Calculated properties

PET-OMAD-S (machine-learned potential) gives fluorite-type lanthanum dihydride (+1.5% uniaxial strain along [001], other dimensions held) a min. optical phonon freq. at Γ (imag. as negative) of 589.1 cm-1.